First-principles data

Calculations on Hf_Al in alpha-aluminum oxide (R3̄c) (electrically neutral, paramagnetic with 1 unpaired e⁻) with r2SCAN meta-GGA yield a nearest-neighbor Hf–O distance (3 O atoms) of 2.01 angstrom, a spring constant along the Hf–O axis for each of the 3 nearest O atoms of 11.9 eV/Å², a hafnium–oxygen separation for the 4th to 6th closest neighbouring oxygen atoms of 2.18 angstrom and a Hf–O stretching force constant for the 4th to 6th nearest O atoms of 7.1 eV/Å². With DFT (PBEsol), we obtain for Hf_Ga in monoclinic gallium(III) oxide (defect with net charge +1 on a six-coordinate (octahedral) Ga site) a hafnium–oxygen separation for the 5th to 6th closest neighbouring oxygen atoms of 2.14 angstrom and a Hf–O stretching force constant for the 5th to 6th nearest O atoms of 4.0 eV/Å².